| Formula | Space group | Theory | Remark | Result |
|---|---|---|---|---|
| L12 AgAu3 | - | r2SCAN | - | bulk modulus B_0 140 GPa |
| CrZr31N32 | Pm-3m | r2SCAN | the magnetic order is undecided | largest local moment 2.39 μ_B; net magnetization 0.00 T; absolute DOS spin polarization at E_F 0.00 % |